DFT results

lanthanum copper tin selenide (La3CuSnSe7) [P63] by DFT (r2SCAN) → lattice constant a 10.77 Å, lattice constant c 6.371 Å, density 5.973 g/cm³, mean distance to the nearest neighbour 2.584 Å, shortest distance from Sn to its first shell of neighbours 2.492 Å, longest distance from Sn to its first shell of neighbours 2.541 Å; vs measured: a = 10.721, c = 6.277 Å (hexagonal), density = 6.1208 g/cm³ (hexagonal, calculated from X-ray cell)
Al5N2P3 [R3m] by hybrid DFT (HSE06) → theoretical band gap 0.6 eV
AsGa2InN2 [Imm2], (001)-plane biaxial strain: -0.75% by MS-PBEl → density of states within about 0.2 eV of the Fermi level 0.150 states/eV per atom, energy relative to the unstrained cell 0.604 meV/atom, mean in-plane stress, positive in tension -0.901 GPa
vanadium oxide (V2O5) [C2/m] by DFT (PBEsol) → density 3.064 g/cm³, mean distance to the nearest neighbour 1.698 Å, lattice constant a 7.580 Å, lattice constant b 6.241 Å, lattice constant c 5.090 Å, β of the conventional cell 125.0 °; vs measured: V2O5 (α, Pmmn): density = 3.4 g/cm³
MoIr5 intermetallic [Cmmm], with the lattice vectors of CrIr5 by DFT (r2SCAN) (remark: without LO-TO splitting) → top optical phonon 242 cm-1
Cd2BeZnS2Se2 [Pm] by DFT (r2SCAN) → mean electronic relative permittivity 5.731, long-wavelength refractive index (mean over directions) 2.394
Al4HgSSb4 [R3m] by DFT (PBEsol) (remark: doubtful: the gap is so narrow that the bands may be inverted) → hole mass (harmonic mean over directions) 0.150 m_e
CSi3Ge4 [R3m] by DFT (r2SCAN) → density of states within about 0.2 eV of the Fermi level 0.051 states/eV per atom
MgAuCuSn [F-43m] by hybrid DFT (HSE06) (remark: doubtful: the cell is unstable against strain in DFT) → elastic constant C11 69.36 GPa, elastic constant C12 89.32 GPa, elastic constant C44 14.05 GPa
Cd4Se3Te [R3m] by DFT (r2SCAN) → lattice constant a 4.413 Å, lattice constant c 43.23 Å, density 5.564 g/cm³, mean distance to the nearest neighbour 2.675 Å
cesium gold iodide (Cs3Au2I) [P4/mmm] by SevenNet-0 (machine-learned potential) → shear modulus (Hill average) 4.28 GPa, Young's modulus (Hill average) 11.06 GPa, elastic constant C11 20.30 GPa, elastic constant C12 3.10 GPa, elastic constant C13 3.92 GPa, elastic constant C33 16.97 GPa
AgPtCu4 intermetallic [F-43m] by DFT (PBEsol) → density of states within about 0.2 eV of the Fermi level 0.397 states/eV per atom, shear modulus (Hill average) 59.19 GPa, Young's modulus (Hill average) 159.5 GPa, elastic constant C11 236.2 GPa, elastic constant C12 143.0 GPa, elastic constant C44 69.46 GPa
Pb5SSe3Te [I4mm] by revTPSS → hole mass (harmonic mean over directions) 0.361 m_e
Ti2Pt intermetallic [I4/mmm] by DFT (r2SCAN) → volume 16 Å³/atom
tantalum molybdenum zinc carbide (Ta3MoZn2C2) [P3m1] by rev-vdW-DF2 → density of states within about 0.2 eV of the Fermi level 0.314 states/eV per atom
Ti2RhCuAl2 intermetallic [P-6m2] by HSEsol+SOC → theoretical band gap 0.0 eV